Computed values

| Crystal | System | Functional | Remark | Mean energy of the second-lowest minority-spin Cu d level in the valence band (above the valence band edge) [eV] | Bottom of the second-lowest minority-spin Cu d level in the valence band (above the valence band edge) [eV] | Top of the second-lowest minority-spin Cu d level in the valence band (above the valence band edge) [eV] | Filling of the second-lowest minority-spin Cu d level in the valence band [%] | Share on Cu of the second-lowest minority-spin Cu d level in the valence band [%] |
|---|---|---|---|---|---|---|---|---|
| ZnSe (F-43m) with Cu on 6.25% of the Zn sites (1.4×10²¹ cm⁻³) | periodic array of neutral dopants, at the undoped r2SCAN lattice, no spin-orbit coupling | HSE06 on r2SCAN geometries | not checked against measurements | -0.190 | -0.220 | -0.130 | 56 | 31 |